Calculated properties

We ran r2SCAN meta-GGA on a neutral Ti antisite on the Mo site (TiMo) in TiTaMo$_{2}$Co$_{12}$ (P$\bar{6}$m2, No. 187) (48-atom cell, from the pure elements) and found that its defect formation enthalpy ΔH$_{f}$ is -0.87 eV.

We ran r2SCAN meta-GGA on the neutral N interstitial (N$_{i}$) in Y$_{4}$PdGa$_{12}$ (Im$\bar{3}$m, No. 229) (34-atom cell, from the pure elements) (remark: doubtful) and found that its defect formation enthalpy ΔH$_{f}$ is 0.64 eV.

When a neutral Al vacancy (site 3 of 3) in TiCo6Al5 (Cmmm) (36-atom cell, from the pure elements) is calculated with r2SCAN+rVV10 (remark: doubtful: it includes the strain energy of another functional's geometry), the defect formation enthalpy ΔH$_{f}$ is 3.04 eV.

When a neutral Ti vacancy (7-fold site) in Zr3Ti4NiSi8 (Pm) (32-atom cell, from the pure elements) is calculated with r2SCAN+SOC (remark: doubtful: it includes the strain energy of another functional's geometry), the defect formation enthalpy ΔH$_{f}$ is 3.44 eV.

When a neutral Mo antisite on the Se site (Mo$_{Se}$) in MoVS$_{2}$Se$_{2}$ (P$\bar{6}$m2, No. 187) (24-atom cell, from the pure elements) is calculated with MACE-MPA-0 (machine-learned potential) (remark: doubtful: it includes the strain energy of another functional's geometry), the defect formation enthalpy ΔH$_{f}$ is 3.57 eV.

We ran r2SCAN+D3(BJ) on a neutral vacant Te site (VTe) (6-fold site) in BiSb$_{2}$Te$_{4}$ (R$\bar{3}$m, No. 166) (28-atom cell, from the pure elements) and found that its defect formation enthalpy ΔH$_{f}$ is -0.15 eV.

When the neutral C interstitial (C$_{i}$) in V$_{5}$Co (Cmmm, No. 65) (36-atom cell, Co-rich) is calculated with PET-OMat-S (machine-learned potential), the defect formation enthalpy ΔH$_{f}$ is -0.60 eV.

We ran r2SCAN+D3(BJ)-ATM on a neutral vacant Al site (VAl) in Ti$_{6}$Al$_{2}$N (Fm$\bar{3}$m, No. 225) (36-atom cell, from the pure elements) and found that its defect formation enthalpy ΔH$_{f}$ is 4.12 eV.

We ran r2SCAN meta-GGA on a neutral vacant vanadium site (Va$_{V}$) (site 2 of 2) in V$_{3}$GaN (Cmcm, No. 63) (30-atom cell, from the pure elements) and found that its defect formation enthalpy ΔH$_{f}$ is 2.01 eV.

We ran HSE06 hybrid DFT on a neutral Mo-on-Se antisite (site 2 of 4) in TaW2MoSe8 (P-6m2) (36-atom cell, from the pure elements) (remark: doubtful: it includes the strain energy of another functional's geometry) and found that its defect formation enthalpy ΔH$_{f}$ is 5.47 eV.

When a neutral native O interstitial (O$_{i}$) in NaScBi$_{2}$O$_{6}$ (R3, No. 146) (30-atom cell, from the pure elements) is calculated with DFT (PBEsol), the defect formation enthalpy ΔH$_{f}$ is 0.69 eV.

When a neutral vacant Y site (VY) in YCo$_{2}$Si$_{2}$ (I4/mmm, No. 139) (25-atom cell, from the pure elements) is calculated with DFT (PBEsol), the defect formation enthalpy ΔH$_{f}$ is 4.81 eV.

When a neutral Ni antisite on the Al site (NiAl) in LaPtNiAl (R3m, No. 160) (32-atom cell, from the pure elements) is calculated with HSE06 hybrid DFT (remark: doubtful: it includes the strain energy of another functional's geometry), the defect formation enthalpy ΔH$_{f}$ is 1.39 eV.

When a neutral Mo antisite on the Ir site (MoIr) in MoIrSi (Pnma, No. 62) (24-atom cell, from the pure elements) is calculated with r2SCAN meta-GGA, the defect formation enthalpy ΔH$_{f}$ is 1.50 eV.

When a neutral vacant vanadium site (Va$_{V}$) (site 1 of 2) in V$_{2}$CGe (R3m, No. 160) (28-atom cell, from the pure elements) is calculated with MACE-MPA-0 (machine-learned potential), the defect formation enthalpy ΔH$_{f}$ is 3.32 eV.

When a neutral Pt-on-Ni antisite (next to 4 Co and 8 Ni) in CoPtNi6 (P4/mmm) (32-atom cell, from the pure elements) is calculated with r2SCAN meta-GGA (remark: doubtful: it includes the strain energy of another functional's geometry), the defect formation enthalpy ΔH$_{f}$ is -0.05 eV.